First-principles data

The vacancy–W complex (V_Hf–W_Hf) in m-HfO2 (spin-1/2 center with charge -3 and roughly C1 symmetry) was studied in PBEsol on HSE06 geometries, where its total spin-up minus spin-down population of the Hf atoms equals 0.08 electrons, its total spin-up minus spin-down population of the O atoms equals 0.27 electrons and its total spin-up minus spin-down population of the W atoms equals 0.65 electrons.

Within DD-PBE0 on HSE06 geometries, the Ti–P complex (Ti_Hf–P_Si) in HfSiO4 (I4_1/amd) (spin-1/2 center with charge 0 and roughly C_2v symmetry) is found to have a total spin-up minus spin-down population of the Hf atoms of 0.01 electrons, a total spin-up minus spin-down population of the O atoms of 0.07 electrons, a total spin-up minus spin-down population of the P atoms of 0.00 electrons, a total spin-up minus spin-down population of the Si atoms of 0.00 electrons and a total spin-up minus spin-down population of the Ti atoms of 0.92 electrons.